At the r²SCAN level, an In atom (bonded to 5 O at 2.07 to 2.34 Å) in amorphous mixed oxide of indium, gallium and zinc in the atomic proportions 2:3:1 (defect-free, quenched sample 8) (remark: such values missed their lab check, which had only other elements; a learned potential made the glass) shows a ¹¹⁵In nuclear quadrupole coupling constant (C_Q) of 300 MHz and a quadrupole asymmetry parameter η of 0.45.
At the PBEsol ΔSCF on r²SCAN+rVV10 geometries level, an O atom (in a molecule with no bond to the surface; bonded to P; accepting an H bond from O) of intact adsorbed BuPO3H2 on α-cristobalite SiO₂(101) with OSiMe3 and OH coverages of 2.4 and 2.4 nm⁻² (coverage 0.61 per nm²) (remark: not checked against measurements; one of several forms of this termination) shows a core-level O 1s binding-energy shift (relative to O bonded to P in gaseous BuPO3H2) of -0.94 eV.
At the PBEsol ΔSCF on r²SCAN+rVV10 geometries level, a Cl atom (bonded to Si; one of 2 alike) of intact adsorbed Si2Cl6 on clean W(110) surface (coverage 0.88 per nm²) (remark: its lab check passed, but had no case like this; at best metastable, as a reacted form is lower; a charge-transfer final state, so the main line may lie higher) shows a Cl 2p3/2 core-level binding energy (CLBE, Fermi-level reference, aligned to one measured peak) of 200.45 eV.
According to G0W0@ωB97X-D3(BJ)//ωB97X-D3(BJ), gaseous CoBr(CO)2 (name: bromodicarbonylcobalt) (remark: not checked against measurements) has a binding energy of occupied level 19, counted from the highest, with levels of like energy grouped of 36.3 eV.
At the HISS level, Sn_Ga near the a-HfO₂/a-InGa₃Zn₂O₈ interface (1.2 Å into the amorphous InGa3Zn2O8 from interface 1) (remark: one site in one model; one charge is only metastable; includes a wider rearrangement of the stack; the same calculation in HSE06 missed its lab check) shows an E(+1/0) − EV, with EV of amorphous InGa₃Zn₂O₈ of 5.26 eV.
According to DFT-LDA, the PtSSe-on-PtSe₂ bilayer, with the PtSSe layer ordered Se-Pt-S upward, going from AbC AcB to AbC BaC stacking by sliding (sites lettered from the bottom, anions in capitals, strained to a common lattice) (remark: not checked against measurements) has a peak interlayer shear stress (AbC BaC start) of 752 MPa.
According to ωB97X-D3(BJ), the transition state of the gas-phase protolysis Ru(CH2CHCH2)2(cod) + N2H4 → Ru(CH2CHCH2)(NH2NH)(cod) + CH3CHCH2 (singlet path; cod: 1,5-cyclooctadiene) has a magnitude of ν_imag of 1104 1/cm and a Hirshfeld group charge Q of the atoms originating from the first reactant of 0.03 e.
At the harmonic transition-state theory on optB88-vdW//rev-vdW-DF2 level, the dissociation of adsorbed CH₃CH₂I into adsorbed CH₃CHI and H on CO-precovered Ir(111) (7.8 CO per nm²) (1.03 nm² cell) (remark: the same calculation in rev-vdW-DF2 missed its lab check on clean surfaces' barriers; the layer rearranges into a higher form than its reference, and a lower one may exist; an adsorbed state may be short-lived; the barrier may be too high, as the path starts above the reactants' lowest state) shows a log10 of the site-normalized backward rate constant in s⁻¹ at unit coverages, 300 °C of 4.3.
At the r²SCAN level, Mn on Ga's site next to Sn on Ga's site in wurtzite GaN (space group P63mc) (net spin 4 μB at charge +1 and 5 μB at charge 0) shows a ΔQ (+1/0) of 1.40 amu^½ Å and a largest single-atom relaxation between charge states +1 and 0 of 0.15 angstrom.
According to ωB97M-V//ωB97X-D3(BJ), the gas-phase protolysis TaF5 + CH3C(O)OH → Ta(CH3C(O)O)F4 + HF (remark: this method missed its lab check on transition metals' reaction enthalpies) has a ΔHr(T = 298 K) of -18.1 kJ mol⁻¹, a Gibbs free energy of reaction at 100 °C and 1 bar of -6.6 kJ mol⁻¹, a Gibbs free energy of reaction at 200 °C and 1 bar of -3.4 kJ mol⁻¹, a Gibbs free energy of reaction at 300 °C and 1 bar of -0.3 kJ mol⁻¹ and a Gibbs free energy of reaction at 400 °C and 1 bar of 2.7 kJ mol⁻¹.
At the r²SCAN+rVV10//rev-vdW-DF2 level, SiCl₃F on (131)-oriented C54 TiSi₂ with a mixed Si/Ti terminating layer (crystal axes chosen so that a < b < c) (remark: the same calculation in rev-vdW-DF2 missed its lab check) shows an adsorbate binding energy (negative = attractive) of -0.80 eV and a ΔE_form (ref. HF(g), SiH₄(g), HCl(g), H₂(g)) of -4.66 eV.
According to ωB97M-V/SMD//B3LYP-D4, the first transition state in the aqueous cleavage of the B-O bond of B(OH)2-OSi(OH)3 (a cluster model of borosilicate glass) by HF (no further explicit waters, etchant at 1 mol/L, associative path; at this point: B-F forms and H transfer) has a B(central)–O(leaving) Wiberg index of 0.78, an IAO charge on the central B atom of 0.95 e, an IAO partial charge of the leaving oxygen atom of -0.91 e and a Wiberg bond index of the forming B–F bond of 0.43.
At the rev-vdW-DF2 level, the N₂H₄* → NH₂NH* + H* step on an Ru(101̄5) slab with 1.2 chd per nm² already adsorbed (1.69 nm² cell, chd: 1,3-cyclohexadiene) (remark: this method missed its lab check on clean surfaces' barriers; the clean surface's cell may differ in width) shows a TS energy shift, covered minus clean surface, gas-referenced of 0.41 eV.
According to r²SCAN+rVV10, the reaction TiCl3* → TiCl2* + Cl* (further dissociation; following TiCl4 → TiCl3* + Cl*; the grafted Ti is bonded to two O of the surface) on bare monoclinic ZrO2(-111) (1.33 nm² cell) (remark: not checked against measurements) has an activation energy of 0.07 eV and a barrier for the reverse reaction of 0.18 eV.
According to r²SCAN with HSE06 band edges, Co at an interstitial site in ordered Mg₀.₂₅Zn₀.₇₅Se (space group P4̄3m) (an ordered alloy) (remark: a lower state may be missing; less sure for a partly filled d or f shell; the host's gap may be too narrow) has a trap level Et − Ev (2+/1+) of 0.69 eV, a trap depth Ec − Et (2+/1+) of 1.95 eV, a trap level Et − Ev (1+/0) of 2.54 eV and a trap depth Ec − Et (1+/0) of 0.10 eV.
According to r²SCAN+rVV10, Mg,Mo-codoped polar orthorhombic ZrO₂ (Pca2₁) with 6.25% Mg and 6.25% Mo on the cation sites (stress-free, one quasi-random Zr28Mg2Mo2O64 cell, uniform polarization reversal with the polar and spacer layers swapping roles) (remark: this method missed its lab check; another path to the same state is lower; real films switch at far lower fields) has an intrinsic coercive field for forward switching, from the steepest slope of the energy path of 11.4 MV/cm and an ideal coercive field from the steepest point of the switching energy profile, backward of 8.1 MV/cm.
According to r²SCAN, TaSi2 (space group P6222) (C40 structure, in tension along [0001], other stresses relaxed) (remark: past the first instability in r2SCAN) has a lateral strain in the [21̄1̄0] direction at 17.5% elongation of -2.6 %, a lateral strain in the [21̄1̄0] direction at 20% elongation of -2.9 %, a lateral strain in the [21̄1̄0] direction at 22.5% elongation of -3.3 % and a lateral strain in the [21̄1̄0] direction at 25% elongation of -3.5 %.
According to r²SCAN, K migration by the interstitial mechanism in zinc-blende InP (space group F-43m) (path: the lowest for long-range travel, charge +1) (remark: this method missed its lab check) has a lowest principal value of the migration dipole tensor, P_saddle − ⟨P_ground⟩ with the ground state averaged over its orientations (positive when it dilates the lattice) of -6.7 eV, a second-largest eigenvalue of the migration dipole tensor P_sad − ⟨Pgs⟩, ground state averaged over its orientations, positive sign for dilation of 7.4 eV and a maximum eigenvalue of the elastic dipole difference P_saddle − ⟨Pgs⟩, with ⟨ ⟩ the average over orientations (positive = expansive) of 7.4 eV.
According to r²SCAN on HSE06 geometries, Mn on Al's site in alpha-Al2O3 (space group R-3c) (charge +1, spin 3/2, about C3 symmetry, nucleus: Al with 6 O at 1.83 to 2.02 Å, 2.66 Å from the atom with the most spin) (remark: the isotropic part lacks core polarization) has a ²⁷Al isotropic hyperfine coupling constant of 2.07 MHz and a ²⁷Al anisotropic hyperfine constant b (A∥ = a + 2b) of 1.04 MHz.
At the collision-limit rate theory on CCSD(T)//ωB97X-D3(BJ) level, the ligand redistribution WH₂Br₃(g) + BH₃(g) → WH₃Br₂(g) + BH₂Br(g) (remark: not checked against measurements; no saddle was found, and the real rate may be far lower; strong spin-orbit coupling is left out) shows a log10 of the upper-bound bimolecular rate constant in cm³/(molecule·s) at 100 °C (high-pressure limit) of -13.0, a log10 of the upper-bound bimolecular rate constant in cm³/(molecule·s) at 200 °C (high-pressure limit) of -12.0, a log10 of the upper-bound bimolecular rate constant in cm³/(molecule·s) at 300 °C (high-pressure limit) of -11.3 and a log10 of the upper-bound bimolecular rate constant in cm³/(molecule·s) at 400 °C (high-pressure limit) of -10.9.
At the ωB97M-V/SMD//B3LYP-D4 level, the oxidative attack of Br₂ on the Cd–S bond of the Cd(OH)(H₂O)₂–SH cluster model of CdS in water (3 further explicit waters, etchant at 1 mol/L, multistep oxidation) (remark: this method missed its lab check; the metal has fewer neighbors than in many solids, so may react far more easily than its film; the metal may hold too few waters; ωB97M-V's barriers on metals are below measured ones) shows a ΔG‡(25 °C, largest rise from reactants or any earlier minimum) of 37.2 kJ mol⁻¹ and a log10 of the Eyring rate constant per bond (s⁻¹) at 25 °C and 1 M etchant of 6.3.
According to CCSD(T)//ωB97X-D3(BJ), the gas-phase protolysis Ti(CH3)(NH2)Cl2 + NH3 → Ti(CH3)(NH2)2Cl + HCl (remark: the same calculation in ωB97M-V missed its lab check on activation energies; the saddle lies below the separated products; its basis overbinds saddles with such heavy atoms, so the barrier is probably too low) has an activation enthalpy ΔH‡ at 298 K for the singlet pathway from isolated reactants of 65.8 kJ mol⁻¹.
According to r²SCAN, an excess Sn atom in non-crystalline Pd₈₀Si₂₀ (relaxed from the largest voids, mean over sites) (remark: a learned potential made the glass) has a QTAIM charge of Sn at the equilibrium position of 0.87 e, a QTAIM atomic volume of Sn at the equilibrium position of 15.0 Å³, an on-site magnetic moment of tin in its relaxed configuration of 0 μB and a nearest-neighbor distance of Sn in the relaxed structure of 2.57 angstrom.
According to G₀W₀@r²SCAN + r²SCAN+rVV10 relaxation energies, interstitial N in 2H-MoTe2 (space group P63/mmc) (remark: not converged with the cell's size; a lower state may be missing; not checked against measurements) has a trap level Et − Ev (0/1-) of 0.82 eV.
At the HSE06//r²SCAN+rVV10 level, the reaction H(g) → H(surface) on monolayer MoS2, after adsorbing 2.9 H per nm² (1.40 nm² cell) (remark: not checked against measurements; a rebuilt layer, which a real surface needn't reach) shows an average reaction energy from zero to this coverage of -1.18 eV.
According to ωB97M-V/SMD//B3LYP-D4, HF₂⁻ attack on a Sn(OH)₂F-OSn(OH)₃ cluster representing SnO₂ with Sn–O bond rupture in aqueous medium (3 further explicit waters, etchant at 1 mol/L, a path on which the metal first binds the new group) (remark: this method missed its lab check; includes the metal's uptake of water; the metal may hold too few waters; forms with a further bridge, which can be much lower, were left out) has a relative free energy of the product complex (PC) at 25 °C, with the sum of the isolated reactants set to zero of -153.6 kJ mol⁻¹.
At the HSE level, Zn on C's site in C (space group Fd-3m) (charge 0, spin 1, about C2v symmetry, nucleus: C with 4 C at 1.49 to 1.56 Å, 1.49 Å from the atom with the most spin, mean of 4 alike) shows a principal ¹³C hyperfine coupling constant of smallest magnitude of -5.53 MHz, an A(¹³C) principal value (second largest in magnitude) of -8.52 MHz, a principal ¹³C hyperfine coupling constant of largest magnitude of -9.36 MHz and a core spin-polarisation contribution to the ¹³C Fermi contact term of 0.06 MHz.
At the RPBE//rev-vdW-DF2 level, the reaction Pt(acac)2(g) + 16 N2O(g) → Pt(s) + 10 CO2(g) + 7 H2(g) + 16 N2(g) (acac: acetylacetonate) (remark: this method missed its lab check, putting depositions too far uphill) shows an electronic reaction energy ΔEr of -37.66 eV, a ΔG at 200 °C with each gas at 1 bar of -50.23 eV, a ΔG at 300 °C with each gas at 1 bar of -52.41 eV and a ΔG at 400 °C with each gas at 1 bar of -54.64 eV.
At the r²SCAN level, an H atom (of a hydroxyl; nearest O at 0.963 and 2.44 Å; its O has Ga at 1.91 Å (which has 3 O), Ga at 2.00 Å (5 O)) at interstitial H (charge -1; as a hydroxyl; nearest metals Ga at 2.5 Å, Ga at 2.6 Å, Ga at 3.1 Å, Ga at 3.1 Å and Ga at 3.2 Å) in amorphous Ga2O3 (remark: such values missed their lab check, which had only other elements; a learned potential made the glass; metals trap two of the electrons; includes a lasting rearrangement of the glass) shows a ²H quadrupole coupling constant C_Q of 0.306 MHz and a quadrupole asymmetry parameter η of 0.04.
According to HSE06 ΔSCF on r²SCAN geometries, an O atom (neighbours Zn at 1.88 Å (which has 3 O), In at 2.07 Å (5 O), In at 2.15 Å (5 O), Zn at 2.22 Å (5 O)) in amorphous mixed oxide of indium, gallium and zinc in the atomic proportions 2:1:3 (defect-free, quenched sample 3) (remark: not checked against measurements; a learned potential made the glass) has an O 1s core-level binding energy shift relative to the O average in the defect-free film of 0.21 eV.
According to r²SCAN, the Si–Ta complex (Si_Hf–Ta_Hf) in monoclinic hafnia (space group P2₁/c) (in its lowest form at each charge) (remark: not checked against measurements) has a lowest eigenvalue of the elastic dipole tensor in charge state +1, with the Fermi level at the VBM (positive for lattice expansion) of -20.6 eV, a middle principal elastic dipole moment at charge +1, Fermi level at VBM (sign convention: positive expands the crystal) of -3.0 eV and a P_max(q = +1, EF = E_VBM), largest eigenvalue of the elastic dipole tensor (positive = expansion) of 0.3 eV.
According to rev-vdW-DF2, an ordered monolayer of the sulfonic acid C12H26O3S (R-SO3H → RSO3* + ½ H2, R = dodecyl) on clean (110) facet of NiAl (3.46 molecules per nm², 2 per cell) (remark: not checked against measurements) has a ΔE_rxn per molecule (vs uncoated surface + gas, negative if favourable) of -2.76 eV, a reaction energy per unit area relative to the uncoated surface and gas-phase molecules (negative = favorable) of -9.6 eV/nm² and a work function Φ of the uncoated substrate of 4.92 eV.